Q: What does r2SCAN give for Al2Co8MoNb (space group No. 156)?
A: The electronic DOS in a window of about ±0.4 eV centered on the Fermi energy is 0.946 states/eV per atom, the spin polarisation of the electronic states near the Fermi level is -39.52 % and the highest spin moment of any atom is 1.853 μ_B.

Q: What does PBEsol give for a magnesium substitutional on chromium (Mg_Cr) (4-fold site) in Cr2Ca2O5 (space group No. 8) (1 of 8 replaced) (remark: not the ground state; doubtful: it relaxed to a cell whose proportions differ from the given one's by over 8%)?
A: The electronic DOS in a window of about ±0.4 eV centered on the Fermi energy is 0.319 states/eV per atom, the spin polarisation of the electronic states near the Fermi level is 98.97 %, the net spin magnetisation per cell is 20 μ_B and the highest spin moment of any atom is 2.336 μ_B.

Q: What does HSE06 give for AuMoTi2 (space group No. 123)?
A: The electronic DOS in a window of about ±0.4 eV centered on the Fermi energy is 0.613 states/eV per atom.

Q: What does HSE06 give for a neutral Mo vacancy in Ta3Mo (space group P-1) (32-atom cell)?
A: The electronic DOS in a window of about ±0.4 eV centered on the Fermi energy is 0.872 states/eV per atom.

Task: estimate the r2SCAN result for TiCo4Ni (space group F-43m) (remark: doubtful).
Answer: electronic DOS in a window of about ±0.4 eV centered on the Fermi energy 1.072 states/eV per atom, spin polarisation of the electronic states near the Fermi level -61.80 % and highest spin moment of any atom 1.802 μ_B

Task: estimate the HISS result for an oxygen substitutional on nitrogen (O_N) (site 3 of 6) in WNb6CN6 (space group No. 8) (1 of 12 replaced).
Answer: electronic DOS in a window of about ±0.4 eV centered on the Fermi energy 0.068 states/eV per atom

Q: What does BEEF-vdW give for W8LaC9 (space group No. 160) (closely spaced impurity pair)?
A: The electronic DOS in a window of about ±0.4 eV centered on the Fermi energy is 0.307 states/eV per atom.

Q: What does PBEsol give for germanium (space group No. 166) (remark: doubtful: the k-mesh, or the interpolation on it, may be too coarse)?
A: The electronic DOS in a window of about ±0.4 eV centered on the Fermi energy is 0.527 states/eV per atom.

Q: What does PBEsol give for a tin substitutional on germanium (Sn_Ge) in copper germanium sulfide (space group No. 44) (1 of 5 replaced)?
A: The electronic DOS in a window of about ±0.4 eV centered on the Fermi energy is 0.135 states/eV per atom.

Task: estimate the PBEsol result for a manganese substitutional on zirconium (Mn_Zr) in ZnAuZrSc (space group No. 99) (1 of 8 replaced).
Answer: electronic DOS in a window of about ±0.4 eV centered on the Fermi energy 0.840 states/eV per atom, spin polarisation of the electronic states near the Fermi level -3.19 %, net spin magnetisation per cell 4.09 μ_B and highest spin moment of any atom 3.875 μ_B

Task: estimate the HSE06 result for the neutral sulfur vacancy (V_S) in indium(I) sulfide (space group No. 166) (supercell size: 24 atoms).
Answer: electronic DOS in a window of about ±0.4 eV centered on the Fermi energy 0.318 states/eV per atom

Task: estimate the HSE06 result for a neutral niobium-on-titanium antisite defect (Nb_Ti) in NbHf4TiC6 (space group No. 156) (supercell size: 48 atoms).
Answer: electronic DOS in a window of about ±0.4 eV centered on the Fermi energy 0.150 states/eV per atom

Q: What does HSE06 give for a tantalum substitutional on titanium (Ta_Ti) (next to 6 Ga, 2 Ti and 4 Zn) in Ga5Zn2Ti5 (space group No. 12) (doped with 10% tantalum)?
A: The electronic DOS in a window of about ±0.4 eV centered on the Fermi energy is 0.386 states/eV per atom.

Q: What does r2SCAN give for Pd6Y2Sb3 (space group No. 189)?
A: The electronic DOS in a window of about ±0.4 eV centered on the Fermi energy is 0.410 states/eV per atom.

Q: What does HISS give for MnPd14Au (space group P4/mmm)?
A: The electronic DOS in a window of about ±0.4 eV centered on the Fermi energy is 0.406 states/eV per atom, the spin polarisation of the electronic states near the Fermi level is -57.88 % and the highest spin moment of any atom is 4.526 μ_B.

Task: estimate the rev-vdW-DF2 result for a neutral W vacancy (site 1 of 3) in Ta2W5Mo (space group Pbam) (32-atom cell).
Answer: electronic DOS in a window of about ±0.4 eV centered on the Fermi energy 0.553 states/eV per atom

Task: estimate the LDA result for Pb substituting for Al in Al2C (space group P-3m1) (1 in 18).
Answer: electronic DOS in a window of about ±0.4 eV centered on the Fermi energy 0.146 states/eV per atom

Q: What does r2SCAN give for a lead substitutional on indium (Pb_In) (site 2 of 2) in In4Pd5Pt4 (space group No. 2) (1 of 8 replaced)?
A: The electronic DOS in a window of about ±0.4 eV centered on the Fermi energy is 0.423 states/eV per atom.

Q: What does HISS give for a hydrogen substitutional on oxygen (H_O) (next to 1 Cu) in dicalcium cuprate (space group No. 71) (doped with 16.7% hydrogen) (remark: doubtful: the average over energy may be far from the value at the Fermi level itself, and can even change the other way)?
A: The electronic DOS in a window of about ±0.4 eV centered on the Fermi energy is 0.221 states/eV per atom.

Task: estimate the vdW-DF-cx result for CoTiGe2 (space group No. 129).
Answer: electronic DOS in a window of about ±0.4 eV centered on the Fermi energy 0.644 states/eV per atom

Task: estimate the HSE06 result for Sn2Au2CuAg (space group No. 12).
Answer: electronic DOS in a window of about ±0.4 eV centered on the Fermi energy 0.271 states/eV per atom

Q: What does r2SCAN give for fluorite-type cobalt disilicide?
A: The electronic DOS in a window of about ±0.4 eV centered on the Fermi energy is 0.351 states/eV per atom.

Q: What does SOGGA give for a sodium substitutional on calcium (Na_Ca) (8-fold site) in GaIr2Ca2Si (space group No. 99) (1 of 8 replaced)?
A: The electronic DOS in a window of about ±0.4 eV centered on the Fermi energy is 0.381 states/eV per atom.

Task: estimate the HSE06 result for a neutral Ni-on-Co antisite in CoNi4Cu3 (space group P2/m) (32-atom cell).
Answer: electronic DOS in a window of about ±0.4 eV centered on the Fermi energy 0.257 states/eV per atom, spin polarisation of the electronic states near the Fermi level -20.09 %, net spin magnetisation per cell 20.04 μ_B and highest spin moment of any atom 2.160 μ_B

Task: estimate the HSE06 result for CuRu6Ta5 (space group No. 71).
Answer: electronic DOS in a window of about ±0.4 eV centered on the Fermi energy 0.485 states/eV per atom

Q: What does r2SCAN give for a gallium substitutional on aluminum (Ga_Al) in D019 yttrium trialuminide (1 of 18 replaced)?
A: The electronic DOS in a window of about ±0.4 eV centered on the Fermi energy is 0.301 states/eV per atom.

Q: What does TASK give for CoIrLaP2 (space group No. 119)?
A: The electronic DOS in a window of about ±0.4 eV centered on the Fermi energy is 0.603 states/eV per atom.

Q: What does r2SCAN give for the neutral cobalt vacancy (V_Co) in FeCo (space group No. 187) (supercell size: 36 atoms)?
A: The electronic DOS in a window of about ±0.4 eV centered on the Fermi energy is 0.926 states/eV per atom, the spin polarisation of the electronic states near the Fermi level is -71.68 %, the net spin magnetisation per cell is 79.48 μ_B and the highest spin moment of any atom is 2.797 μ_B.

Q: What does r2SCAN give for Rb substituting for Ba in BaAuGe (space group P63/mmc) (5.56% Rb)?
A: The electronic DOS in a window of about ±0.4 eV centered on the Fermi energy is 0.684 states/eV per atom.

Task: estimate the rVV10 result for ReWSe4 (space group No. 59).
Answer: electronic DOS in a window of about ±0.4 eV centered on the Fermi energy 0.392 states/eV per atom, Hill shear modulus 28.16 GPa, Young's modulus (Voigt–Reuss–Hill average) 70.42 GPa and Hill-averaged Poisson ratio 0.250

Task: estimate the r²SCAN+SOC result for a phosphorus substitutional on germanium (P_Ge) (site 1 of 5) in ordered Sn0.5Si3Ge2.5C (space group No. 1) (1 of 10 replaced).
Answer: electronic DOS in a window of about ±0.4 eV centered on the Fermi energy 0.135 states/eV per atom

Task: estimate the HSE12s result for Ni3CoVSi7 (space group No. 38).
Answer: electronic DOS in a window of about ±0.4 eV centered on the Fermi energy 0.239 states/eV per atom